Simulation summary

formula	space group	system	functional	density of states within about 0.4 eV of the Fermi level [states/eV per atom]
ZrMoSi	Pnma	-	GGA-PBEsol	0.473
ZrIr2SiGe	No. 107	-4.5% axial strain in the [001] direction	LDA	0.411
Ti2SiMoC4	P3m1	-3% biaxial strain in the (0001) plane, other dimensions held	rMS-RPBEl	0.342
LaPdSn4	No. 63	-	r²SCAN	0.457